compound, space group, case, theory, remark, maximum zone-center phonon frequency (no LO-TO splitting) [cm-1]
CoAlCu2, P4mm, -, MACE-MPA-0 (machine-learned potential), without LO-TO splitting, 290
LiBiCl4, C2/m, -, optB88-vdW, without LO-TO splitting, 296
ordered AlSe0.5S0.5, P-6m2, -, PBE+D3(BJ), without LO-TO splitting, 483
hcp rhodium metal, -, under 6 GPa pressure, r2SCAN, without LO-TO splitting, 260